Relaxed structures from a DFT study of Mg on Si's site at the C core of the Frank partial of vacancy type in SiC (P63mc)

They can include metastable forms and reference structures, such as a clean host or a free molecule. Learned potentials proposed many of the starting structures, and made any amorphous part.

The defect in the dipole's cell (C360MgSi359), relaxed in r2SCAN:
720
Lattice="15.9459 -19.0004 0.0069 16.0182 19.0004 0.1043 0 0 12.3107" pbc="T T T"
C 17.717 -11.63 0.032
C 15.94 -9.075 0.034
C 14.205 -6.498 0.039
C 10.745 -3.771 0.033
C 5.387 4.884 0.035
Si 21.266 -10.867 0.056
C 21.254 -8.981 0.059
Si 19.475 -8.425 0.054
Si 24.801 -8.031 0.067
C 19.484 -6.538 0.07
Si 15.988 -5.931 0.06
Si 21.239 -5.857 0.076
C 16.039 -4.061 0.09
C 21.256 -3.992 0.093
Si 12.569 -3.353 0.076
Si 17.799 -3.434 0.101
C 17.876 -1.562 0.138
C 12.687 -1.529 0.149
Si 16.135 -0.935 0.141
Si 21.357 -0.91 0.146
C 8.962 3.043 0.099
C 14.285 3.407 0.139
C 19.486 3.422 0.146
Si 10.697 3.755 0.124
Si 21.242 3.988 0.142
Si 16.021 4.055 0.137
C 10.694 5.627 0.104
Si 7.124 5.769 0.071
C 21.271 5.849 0.104
C 16.006 5.93 0.114
Si 12.452 6.381 0.108
Si 17.765 6.571 0.11
C 7.126 7.676 0.069
C 12.47 8.262 0.092
C 17.768 8.465 0.089
Si 10.661 8.69 0.084
Si 15.991 9.08 0.089
C 10.666 10.572 0.067
Si 10.986 -0.83 0.185
C 11.014 0.918 0.185
C 16.118 0.93 0.17
Si 14.376 1.545 0.171
Si 19.532 1.552 0.209
C 21.27 0.918 0.295
Mg 8.901 1.006 0.354
Si 7.999 -5.303 1.436
C 8.057 -3.437 1.354
C 25.257 0.462 1.352
C 16.776 -16.746 1.507
C 13.23 -14.04 1.516
Si 15.028 -13.487 1.534
C 9.73 -11.11 1.52
Si 13.287 -10.831 1.542
C 7.949 -8.405 1.496
Si 11.522 -8.171 1.535
C 11.536 -6.295 1.546
C 6.175 -5.692 1.484
C 2.642 -2.893 1.47
Si 4.477 -2.294 1.465
Si 24.228 -1.101 1.541
C 4.448 -0.343 1.527
Si 0.774 0.33 1.468
Si 27.182 0.531 1.492
Si 2.656 2.892 1.521
C 18.614 -14.187 1.552
Si 20.401 -13.489 1.572
C 15.043 -11.571 1.554
C 20.399 -11.565 1.587
Si 18.606 -10.984 1.576
C 18.6 -9.087 1.588
C 13.273 -8.942 1.554
C 23.926 -8.733 1.606
Si 16.832 -8.454 1.579
Si 22.12 -8.293 1.602
C 16.849 -6.566 1.598
C 22.121 -6.426 1.612
Si 18.613 -5.931 1.611
Si 13.351 -5.846 1.579
Si 23.869 -5.703 1.604
C 18.651 -4.059 1.635
C 13.411 -3.997 1.616
C 23.846 -3.883 1.6
Si 15.19 -3.42 1.632
Si 20.399 -3.399 1.639
Si 9.872 -3.106 1.575
Si 25.5 -2.971 1.596
C 29.112 -2.931 1.577
C 30.885 -0.303 1.562
C 6.338 2.366 1.59
C 27.361 2.519 1.576
Si 29.182 3.026 1.595
Si 8.054 3.378 1.619
Si 23.871 3.797 1.58
C 8.015 5.277 1.645
C 23.928 5.642 1.591
Si 25.75 5.995 1.608
Si 9.776 6.115 1.637
Si 15.118 6.535 1.649
Si 20.41 6.506 1.641
C 9.797 7.997 1.627
Si 7.982 8.39 1.612
C 15.122 8.424 1.631
C 20.416 8.388 1.621
Si 23.993 8.709 1.608
Si 13.329 8.944 1.627
Si 18.655 9.077 1.624
C 13.322 10.846 1.61
C 18.645 10.978 1.608
Si 11.514 11.304 1.604
Si 22.203 11.399 1.604
Si 16.862 11.636 1.607
C 11.5 13.22 1.594
C 16.849 13.56 1.592
Si 13.221 14.091 1.588
Si 18.648 14.179 1.589
Si 14.972 16.757 1.571
C 15.277 -1.556 1.674
C 20.491 -1.539 1.678
Si 13.546 -0.918 1.683
Si 18.731 -0.934 1.682
C 13.541 0.924 1.713
C 18.69 0.93 1.737
Si 11.774 1.496 1.693
Si 16.95 1.562 1.709
C 11.659 3.321 1.673
C 16.889 3.439 1.678
C 22.086 3.359 1.686
Si 13.391 3.984 1.671
Si 18.634 4.055 1.68
C 13.365 5.841 1.65
C 18.636 5.931 1.652
C 9.991 -1.283 1.768
Si 22.162 1.515 1.873
C 8.766 -0.402 2.053
Si 6.107 0.459 2.083
C 7.465 -0.837 2.208
Si 7.199 -2.647 2.817
Si 24.474 1.274 2.837
C 14.033 -16.691 3.028
Si 15.864 -16.093 3.047
Si 8.854 -7.878 3.037
C 8.85 -5.988 3.009
Si 5.314 -4.964 3.02
C 5.35 -3.014 2.993
C 1.658 -0.32 3.017
Si 3.464 0.316 3.043
C 15.909 -14.169 3.071
Si 17.707 -13.544 3.091
Si 12.379 -13.303 3.057
C 17.717 -11.627 3.11
C 12.384 -11.392 3.077
Si 15.942 -10.967 3.098
Si 21.259 -10.861 3.136
Si 10.637 -10.584 3.063
C 15.939 -9.074 3.112
C 21.251 -8.978 3.137
C 10.607 -8.697 3.068
Si 14.183 -8.373 3.099
Si 19.473 -8.422 3.132
Si 24.801 -8.031 3.145
C 14.205 -6.497 3.118
C 19.484 -6.537 3.148
C 24.804 -6.16 3.142
Si 15.988 -5.93 3.138
Si 10.68 -5.612 3.086
Si 26.525 -5.263 3.139
C 10.736 -3.756 3.128
Si 22.994 -3.311 3.138
C 26.495 -3.334 3.133
Si 28.158 -2.332 3.111
C 23.156 -1.415 3.112
C 28.054 -0.27 3.055
Si 29.949 0.357 3.098
C 3.561 2.262 3.068
Si 5.368 3.013 3.111
C 24.692 3.091 3.098
Si 26.538 3.321 3.123
C 5.358 4.938 3.12
C 26.598 5.241 3.145
Si 23.07 6.323 3.141
C 23.074 8.195 3.146
C 10.666 10.571 3.146
C 21.305 10.839 3.146
C 15.977 10.983 3.149
Si 14.176 11.554 3.145
Si 19.539 11.582 3.146
C 14.15 13.496 3.13
C 19.53 13.503 3.131
Si 15.93 14.188 3.128
C 15.899 16.117 3.114
Si 17.718 16.752 3.113
Si 21.239 -5.857 3.153
C 16.038 -4.06 3.167
C 21.256 -3.992 3.17
Si 12.567 -3.356 3.158
Si 17.799 -3.434 3.178
C 17.873 -1.562 3.214
C 12.705 -1.528 3.232
Si 16.131 -0.934 3.215
Si 21.359 -0.91 3.223
C 16.112 0.931 3.244
Si 14.369 1.547 3.239
C 8.96 2.87 3.188
C 14.283 3.408 3.214
C 19.487 3.423 3.223
Si 10.725 3.745 3.203
Si 21.242 3.989 3.219
Si 16.022 4.055 3.212
C 10.681 5.608 3.185
Si 7.107 5.789 3.163
C 21.271 5.849 3.182
C 16.005 5.93 3.191
Si 12.452 6.375 3.185
Si 17.765 6.571 3.187
C 7.12 7.687 3.157
C 12.467 8.256 3.17
C 17.767 8.464 3.167
Si 10.66 8.69 3.163
Si 21.32 8.949 3.157
Si 15.99 9.078 3.166
Si 11.003 -0.894 3.276
C 11 0.896 3.278
Si 19.534 1.553 3.285
C 21.271 0.918 3.372
Si 9.187 1.016 3.353
C 8.01 -3.351 4.438
Si 6.057 0.467 4.429
C 25.257 0.462 4.43
Si 7.983 -5.254 4.524
C 2.619 -2.901 4.545
Si 4.44 -2.294 4.54
C 16.762 -16.746 4.59
C 18.604 -14.18 4.635
C 13.23 -14.041 4.594
Si 15.027 -13.487 4.612
C 15.042 -11.571 4.632
C 9.729 -11.11 4.598
Si 13.286 -10.83 4.62
C 13.272 -8.941 4.631
C 7.946 -8.402 4.577
Si 11.521 -8.167 4.614
C 11.535 -6.29 4.625
C 6.171 -5.685 4.561
Si 9.829 -3.036 4.648
Si 24.228 -1.101 4.619
C 4.335 -0.347 4.584
C 30.868 -0.305 4.649
Si 0.745 0.33 4.56
Si 27.181 0.53 4.571
Si 2.637 2.9 4.606
Si 20.385 -13.472 4.664
C 20.393 -11.556 4.672
Si 18.601 -10.979 4.656
C 18.598 -9.084 4.666
C 23.927 -8.732 4.686
Si 16.831 -8.452 4.657
Si 22.12 -8.293 4.68
C 16.85 -6.565 4.675
C 22.121 -6.426 4.69
Si 18.614 -5.93 4.688
Si 13.351 -5.844 4.657
Si 23.869 -5.703 4.682
C 18.652 -4.059 4.711
C 13.413 -3.995 4.695
C 23.846 -3.883 4.678
Si 15.193 -3.421 4.71
Si 20.4 -3.399 4.716
Si 25.5 -2.971 4.675
C 29.108 -2.933 4.656
C 6.276 2.425 4.667
C 27.36 2.518 4.654
Si 29.181 3.025 4.674
Si 8.015 3.331 4.719
Si 23.872 3.796 4.657
Si 13.4 3.985 4.748
C 8.019 5.237 4.704
C 23.928 5.641 4.669
C 13.365 5.839 4.728
C 18.636 5.932 4.73
Si 25.75 5.995 4.686
Si 9.772 6.105 4.717
Si 15.12 6.535 4.726
Si 20.41 6.506 4.719
C 9.795 7.99 4.704
Si 7.981 8.393 4.691
C 15.122 8.423 4.709
C 20.415 8.388 4.7
Si 23.992 8.711 4.687
Si 13.328 8.942 4.705
Si 18.654 9.076 4.703
C 13.321 10.843 4.687
C 18.643 10.976 4.688
Si 11.513 11.303 4.683
Si 22.205 11.404 4.682
Si 16.859 11.633 4.686
C 11.499 13.219 4.672
C 16.842 13.555 4.671
Si 13.219 14.089 4.666
Si 18.638 14.173 4.666
Si 14.965 16.755 4.652
C 15.283 -1.556 4.753
C 20.493 -1.54 4.754
C 9.946 -1.196 4.831
Si 13.555 -0.922 4.767
Si 18.733 -0.934 4.756
C 13.545 0.921 4.785
C 18.691 0.93 4.811
Si 11.797 1.495 4.81
Si 16.952 1.563 4.781
C 11.665 3.312 4.751
C 16.889 3.439 4.754
C 22.087 3.359 4.763
Si 18.634 4.056 4.757
C 8.741 -0.079 5.003
Si 22.163 1.515 4.951
C 7.275 -0.55 5.462
Si 7.176 -2.495 5.905
Si 24.474 1.274 5.915
C 14.031 -16.692 6.11
Si 15.86 -16.092 6.131
Si 12.378 -13.303 6.135
Si 10.636 -10.582 6.139
C 10.603 -8.694 6.144
Si 8.852 -7.866 6.112
C 8.844 -5.968 6.081
Si 5.32 -4.947 6.093
C 5.349 -2.992 6.06
C 1.66 -0.318 6.101
C 28.052 -0.27 6.137
Si 3.473 0.321 6.107
C 3.551 2.262 6.145
C 15.906 -14.168 6.153
Si 17.702 -13.542 6.174
C 17.714 -11.626 6.19
C 12.383 -11.391 6.154
Si 15.941 -10.967 6.177
Si 21.261 -10.865 6.217
C 15.939 -9.073 6.189
C 21.254 -8.98 6.217
Si 14.184 -8.373 6.176
Si 19.474 -8.423 6.21
Si 24.802 -8.029 6.224
C 14.208 -6.498 6.193
C 19.485 -6.538 6.225
C 24.804 -6.16 6.22
Si 15.99 -5.931 6.214
Si 21.239 -5.857 6.231
Si 10.674 -5.59 6.154
Si 26.525 -5.263 6.218
C 16.043 -4.061 6.243
C 21.256 -3.992 6.248
C 10.723 -3.724 6.188
Si 12.562 -3.347 6.231
Si 22.993 -3.31 6.216
C 26.495 -3.333 6.212
Si 28.158 -2.332 6.191
C 23.156 -1.415 6.19
Si 29.945 0.356 6.183
Si 5.355 2.997 6.184
C 24.692 3.091 6.177
Si 26.538 3.321 6.201
C 5.354 4.931 6.203
C 26.598 5.241 6.222
Si 7.11 5.769 6.234
Si 23.069 6.323 6.218
C 7.124 7.672 6.227
C 23.074 8.195 6.223
C 12.467 8.255 6.248
C 17.767 8.464 6.245
Si 10.66 8.687 6.24
Si 21.32 8.951 6.234
Si 15.99 9.078 6.244
C 10.666 10.57 6.224
C 21.306 10.843 6.224
C 15.976 10.983 6.228
Si 14.176 11.553 6.223
Si 19.541 11.587 6.223
C 14.149 13.495 6.208
C 19.534 13.51 6.206
Si 15.929 14.188 6.207
C 15.898 16.117 6.194
Si 17.715 16.754 6.193
Si 17.803 -3.434 6.255
C 17.881 -1.562 6.29
C 12.696 -1.52 6.305
Si 10.984 -0.882 6.342
Si 16.142 -0.935 6.29
Si 21.358 -0.91 6.3
C 16.12 0.93 6.316
Si 14.382 1.549 6.315
C 8.972 2.864 6.266
C 14.287 3.408 6.29
C 19.486 3.422 6.3
Si 10.727 3.744 6.284
Si 21.242 3.988 6.297
Si 16.026 4.056 6.289
C 10.683 5.605 6.26
C 21.271 5.848 6.26
C 16.006 5.93 6.269
Si 12.454 6.375 6.264
Si 17.766 6.571 6.265
C 11.028 0.908 6.382
C 21.271 0.918 6.449
Si 19.533 1.552 6.362
Si 9.21 1.017 6.466
Si 6.283 0.288 7.385
C 8.011 -3.319 7.509
C 25.256 0.462 7.509
C 7.946 -8.4 7.65
C 6.174 -5.675 7.635
Si 7.982 -5.232 7.595
C 2.632 -2.896 7.623
Si 4.461 -2.297 7.602
C 4.459 -0.34 7.578
Si 0.764 0.33 7.642
C 16.767 -16.746 7.672
C 18.606 -14.184 7.714
C 13.229 -14.04 7.673
Si 15.026 -13.487 7.692
Si 20.389 -13.482 7.743
C 15.041 -11.57 7.711
C 9.728 -11.109 7.675
Si 18.602 -10.981 7.735
Si 13.286 -10.829 7.698
C 18.599 -9.085 7.744
C 13.272 -8.94 7.708
Si 16.832 -8.453 7.735
Si 11.522 -8.165 7.685
C 11.536 -6.287 7.689
Si 13.353 -5.845 7.729
Si 9.834 -3.032 7.726
C 29.111 -2.931 7.735
Si 24.227 -1.101 7.698
C 30.879 -0.304 7.732
Si 27.18 0.531 7.651
C 6.324 2.323 7.674
C 27.36 2.519 7.733
Si 2.643 2.896 7.684
Si 23.871 3.796 7.735
C 23.928 5.641 7.746
C 11.5 13.219 7.75
C 16.847 13.559 7.748
Si 13.221 14.09 7.744
Si 18.645 14.177 7.743
Si 14.97 16.757 7.733
C 20.393 -11.561 7.752
C 23.928 -8.733 7.761
Si 22.121 -8.292 7.759
C 16.85 -6.565 7.752
C 22.121 -6.426 7.768
Si 18.614 -5.931 7.766
Si 23.869 -5.703 7.76
C 18.652 -4.059 7.789
C 13.417 -3.997 7.761
C 23.846 -3.883 7.756
Si 15.197 -3.422 7.783
Si 20.4 -3.399 7.794
Si 25.499 -2.971 7.753
C 15.296 -1.558 7.822
C 20.492 -1.539 7.833
Si 13.575 -0.921 7.832
Si 18.733 -0.934 7.836
Si 29.18 3.026 7.755
Si 8.033 3.317 7.789
C 11.676 3.318 7.829
C 16.889 3.439 7.832
C 22.086 3.359 7.841
Si 13.407 3.989 7.827
Si 18.634 4.055 7.835
C 8.023 5.228 7.776
C 13.369 5.841 7.805
C 18.636 5.932 7.808
Si 25.749 5.996 7.763
Si 9.775 6.103 7.795
Si 15.122 6.536 7.805
Si 20.41 6.506 7.796
C 9.796 7.988 7.78
Si 7.982 8.391 7.763
C 15.123 8.424 7.787
C 20.416 8.389 7.777
Si 23.992 8.712 7.762
Si 13.329 8.943 7.783
Si 18.654 9.078 7.78
C 13.322 10.844 7.765
C 18.645 10.978 7.765
Si 11.514 11.304 7.76
Si 22.207 11.41 7.758
Si 16.861 11.635 7.763
C 9.969 -1.199 7.913
C 13.574 0.921 7.86
C 18.691 0.929 7.889
Si 11.838 1.503 7.893
Si 16.953 1.562 7.86
Si 22.161 1.515 8.029
C 8.769 -0.104 8.123
C 7.306 -0.572 8.63
Si 7.201 -2.52 9.01
Si 24.473 1.274 8.993
C 8.85 -5.975 9.148
C 5.364 -2.996 9.139
C 14.034 -16.691 9.188
Si 15.865 -16.093 9.21
C 15.908 -14.169 9.231
Si 12.377 -13.302 9.213
C 12.383 -11.391 9.232
Si 10.637 -10.582 9.216
C 10.606 -8.694 9.219
Si 8.854 -7.87 9.185
Si 10.682 -5.607 9.222
Si 5.326 -4.948 9.171
C 10.745 -3.751 9.248
C 1.728 -0.317 9.169
C 28.056 -0.269 9.215
Si 3.577 0.322 9.161
C 3.584 2.251 9.214
Si 5.398 2.934 9.233
Si 17.706 -13.546 9.252
C 17.715 -11.629 9.269
Si 15.942 -10.968 9.255
Si 21.261 -10.863 9.291
C 15.94 -9.074 9.267
C 21.252 -8.979 9.294
Si 14.184 -8.373 9.253
Si 19.474 -8.423 9.288
Si 24.802 -8.031 9.301
C 14.206 -6.497 9.269
C 19.484 -6.537 9.304
C 24.804 -6.16 9.298
Si 15.989 -5.93 9.292
Si 21.239 -5.857 9.309
Si 26.525 -5.262 9.295
C 16.04 -4.061 9.321
C 21.256 -3.992 9.326
Si 12.58 -3.357 9.302
Si 17.801 -3.435 9.333
Si 22.993 -3.31 9.294
C 26.495 -3.333 9.29
Si 28.16 -2.331 9.269
C 23.155 -1.415 9.268
Si 29.953 0.357 9.261
C 8.987 2.866 9.345
C 24.691 3.091 9.254
Si 26.537 3.321 9.279
C 5.377 4.892 9.263
C 26.597 5.242 9.3
C 10.687 5.609 9.337
Si 7.111 5.779 9.298
C 21.271 5.848 9.337
C 16.007 5.931 9.347
Si 23.069 6.323 9.295
Si 12.456 6.377 9.342
Si 17.766 6.572 9.343
C 7.121 7.682 9.293
C 23.074 8.195 9.299
C 12.468 8.257 9.325
C 17.768 8.465 9.323
Si 10.661 8.689 9.317
Si 21.321 8.952 9.311
Si 15.991 9.08 9.323
C 10.666 10.571 9.3
C 21.307 10.844 9.299
C 15.978 10.985 9.306
Si 14.178 11.556 9.301
Si 19.543 11.588 9.3
C 14.154 13.499 9.286
C 19.539 13.512 9.284
Si 15.936 14.192 9.285
C 15.912 16.123 9.272
Si 17.74 16.757 9.272
C 17.878 -1.563 9.37
C 12.745 -1.534 9.368
Si 11.061 -0.888 9.387
Si 16.137 -0.935 9.372
Si 21.357 -0.91 9.379
C 11.085 0.901 9.449
C 16.125 0.929 9.397
Si 14.387 1.547 9.402
Si 19.532 1.552 9.441
C 14.288 3.409 9.37
C 19.485 3.422 9.379
Si 10.741 3.749 9.367
Si 21.241 3.988 9.375
Si 16.025 4.056 9.369
C 21.269 0.918 9.528
Si 9.292 1.03 9.535
Si 6.38 0.31 10.516
C 8.049 -3.375 10.586
C 25.256 0.463 10.586
C 16.783 -16.747 10.745
C 7.947 -8.405 10.724
C 6.18 -5.68 10.714
Si 7.995 -5.265 10.67
C 2.654 -2.889 10.705
Si 4.494 -2.297 10.687
C 4.547 -0.342 10.682
Si 0.799 0.33 10.712
Si 27.181 0.531 10.727
C 18.617 -14.192 10.788
C 13.229 -14.04 10.75
Si 15.027 -13.487 10.769
Si 20.408 -13.505 10.813
C 15.042 -11.571 10.788
C 20.402 -11.575 10.824
C 9.729 -11.109 10.752
Si 18.608 -10.988 10.811
Si 13.287 -10.83 10.775
C 18.601 -9.089 10.821
C 13.273 -8.941 10.785
C 23.927 -8.734 10.838
Si 16.833 -8.455 10.812
Si 22.121 -8.292 10.836
Si 11.523 -8.169 10.763
C 16.85 -6.566 10.83
C 22.121 -6.426 10.845
C 11.537 -6.293 10.768
Si 18.614 -5.931 10.844
Si 13.352 -5.845 10.809
Si 23.869 -5.703 10.837
C 13.415 -3.997 10.845
C 23.846 -3.883 10.834
Si 9.88 -3.103 10.792
Si 25.499 -2.971 10.83
C 29.115 -2.929 10.811
Si 24.227 -1.1 10.775
C 30.898 -0.302 10.803
C 6.362 2.314 10.768
C 27.36 2.519 10.81
Si 2.665 2.887 10.758
Si 29.181 3.026 10.831
Si 23.871 3.797 10.813
C 8.017 5.27 10.828
C 23.928 5.642 10.824
Si 25.749 5.996 10.84
Si 7.982 8.388 10.839
Si 23.992 8.709 10.838
C 13.323 10.847 10.842
C 18.647 10.98 10.843
Si 11.514 11.304 10.838
Si 22.207 11.406 10.836
Si 16.863 11.638 10.841
C 11.501 13.22 10.827
C 16.853 13.563 10.826
Si 13.223 14.092 10.821
Si 18.654 14.182 10.823
Si 14.978 16.759 10.808
C 18.651 -4.059 10.868
Si 15.194 -3.421 10.865
Si 20.399 -3.399 10.872
C 15.287 -1.558 10.91
C 20.491 -1.539 10.911
C 10.07 -1.279 10.923
Si 13.56 -0.918 10.926
Si 18.732 -0.934 10.915
C 8.87 -0.397 10.914
C 13.572 0.923 10.941
Si 16.951 1.562 10.942
C 11.673 3.323 10.911
Si 8.063 3.363 10.879
C 16.888 3.438 10.912
C 22.086 3.359 10.919
Si 13.399 3.988 10.908
Si 18.633 4.055 10.913
C 13.369 5.843 10.884
C 18.636 5.931 10.885
Si 9.776 6.113 10.871
Si 15.121 6.536 10.882
Si 20.41 6.506 10.874
C 9.797 7.997 10.855
C 15.124 8.425 10.864
C 20.416 8.389 10.853
Si 13.33 8.945 10.861
Si 18.655 9.079 10.858
C 18.69 0.929 10.97
Si 11.819 1.5 11.001
Si 22.161 1.515 11.106
C 7.649 -0.708 11.493
Si 7.279 -2.576 12.103
Si 24.473 1.275 12.07
C 8.855 -6.003 12.226
C 5.402 -2.974 12.227
C 1.741 -0.315 12.246
C 14.037 -16.69 12.261
Si 15.869 -16.093 12.281
C 15.91 -14.169 12.305
Si 17.71 -13.548 12.324
Si 12.378 -13.303 12.29
C 12.384 -11.392 12.31
Si 15.943 -10.968 12.331
Si 10.638 -10.585 12.294
C 10.609 -8.7 12.298
Si 14.184 -8.374 12.332
Si 8.857 -7.886 12.262
Si 10.683 -5.623 12.309
Si 5.338 -4.945 12.253
Si 28.16 -2.33 12.344
C 23.155 -1.415 12.345
C 28.057 -0.269 12.288
Si 3.603 0.323 12.26
Si 29.956 0.358 12.331
C 3.597 2.248 12.296
Si 5.414 2.918 12.326
C 24.692 3.092 12.332
C 15.914 16.124 12.348
Si 17.743 16.759 12.347
C 24.804 -6.16 12.375
Si 26.525 -5.262 12.372
Si 22.993 -3.311 12.371
C 26.496 -3.333 12.366
Si 26.538 3.321 12.356
C 26.597 5.242 12.377
Si 23.07 6.323 12.373
C 23.075 8.195 12.377
Si 21.321 8.95 12.388
C 21.307 10.84 12.377
C 15.978 10.985 12.382
Si 14.178 11.556 12.378
Si 19.546 11.59 12.379
C 14.154 13.499 12.363
C 19.547 13.518 12.364
Si 15.937 14.193 12.362
